Computed values

With GGA-PBE, we obtain for Cd4Mg3HgS4Se4 (space group P3m1) (remark: doubtful: it includes the strain energy of another functional's geometry) an energy of mixing from CdMgSSe and CdHgSSe in the P3m1 structure of 2.569 meV/atom.